formula  space group  functional  calculated band gap [eV]
YPuNBr₃  C2/m, monoclinic  DFT-HSE06  2.07